DFT results

| Formula | System | Method | Remark | Result |
|---|---|---|---|---|
| non-crystalline InGaZnO₄ | O atom (neighbours Zn at 1.95 Å (which has 4 O), Ga at 1.96 Å (5 O), Zn at 2.05 Å (5 O), In at 2.13 Å (5 O); 2.54 Å from the defect) at interstitial H (charge -1; as H on metal; nearest metals Zn at 1.7 Å, In at 1.8 Å, Ga at 2.9 Å, Zn at 3.0 Å and In at 3.2 Å) | HSE06 ΔSCF on r2SCAN geometries | not checked against measurements; a learned potential made the glass; usually not the lowest form at this charge; includes a lasting rearrangement of the glass; without the cell's charged background, about 0.2 eV higher per unit of positive charge | O 1s XPS binding energy shift vs. the mean over O atoms in the defect-free film -0.61 eV |
| reaction Ru(Cp)* + O* → Ru* + cyclo[CH(O)CHCHCHCH]* on Ru(0001) | - | harmonic transition-state theory on RPBE//rev-vdW-DF2 | the saddle is only one stage's, and another may be higher; DFT didn't follow the whole path | log10 k_fwd (s⁻¹ per site, unit coverages) at 200 °C -21.2; log10 k_fwd (s⁻¹ per site, unit coverages) at 300 °C -15.6; log10 k_fwd (s⁻¹ per site, unit coverages) at 400 °C -11.6; log10 of the backward rate constant in site⁻¹ s⁻¹ at 300 °C and unit coverages 2.9 |
| α-cristobalite SiO₂(101) slab bearing 4.9 single silanols (≡Si-OH) per square nanometer of surface | band of the antisymmetric C-H stretch of CH3 bonded to N (the higher in wavenumber of 2 such; 3 modes per cell) at the reacting site after the step O-H* + HfCp(NMe2)3 → O-Hf(C5H5)(NMe2)2* + HNMe2, simulation cell of 1.6 nm² | r2SCAN+rVV10 | the product may have lower forms | bond length averaged over the stretching bonds 1.092 Å; bond-projected interatomic force constant in Cartesian coordinates 29.9 eV/Å² |
| amorphous InGaZnO_x (In/Ga/Zn molar ratio 4/2/3) | O atom (neighbours Zn at 1.93 Å (which has 3 O), Zn at 2.02 Å (4 O), In at 2.17 Å (4 O), In at 2.18 Å (5 O); 2.6 Å from the defect) at an O vacancy holding one H (charge +1; as H on metal; the missing O was bonded to 2 In and 1 Zn; nearest metals In at 2.0 Å, Zn at 2.1 Å, In at 2.1 Å, Ga at 3.5 Å and In at 3.5 Å) | r2SCAN ΔSCF | not checked against measurements; a learned potential made the glass; without the cell's charged background, about 0.2 eV higher per unit of positive charge | O 1s XPS binding energy shift vs. the mean over O atoms in the defect-free film 0.60 eV |
| amorphous HfO₂ with 6.7×10¹⁴ OH/cm² | methoxo(methyl)bis(methylcyclopentadienyl)hafnium adsorbed on a full inhibitor layer of bis(dimethylamino)dimethylsilane (bound by SiMe2(NMe2)2 + H* → SiC4H12N* + C2H7N; 1.7 per nm²), 1.19 nm² surface unit cell, gas-phase pressure of 10 Pa | transition-state theory on r2SCAN+rVV10 | not checked against measurements; one patch of a glass that a learned potential made; with estimated vibrations | log10 of the equilibrium fractional coverage by the intact molecule at 250 °C, ignoring reactions -9.0 |
| silicon | Fᵢ-Oᵢ complex, charge 0, spin 1/2, about Cs symmetry, nucleus: Si with 4 Si at 2.31 to 2.37 Å and 1 F at 2.49 Å, 2.33 Å from the atom with the most spin | PBEsol on HSE06 geometries | this charge is never the stable one; the isotropic part lacks core polarization | Si-29 contact hyperfine constant -42.9 MHz; A_dip(²⁹Si) (A∥ = A_iso + 2A_dip) -2.07 MHz |
| the gas-phase dissociation NiCl2(PH3) → NiCl(PH3) + Cl | - | r2SCAN-D4//ωB97X-D3(BJ) | not checked against measurements; the double hybrid and the other functionals disagree | bond strength (BDE, 0 K) 3.15 eV |